Calculated properties

HSE06 predicts that Ba2LuNbO6 (I4/m) has a total magnetic moment per atom of 0.0 μB/atom.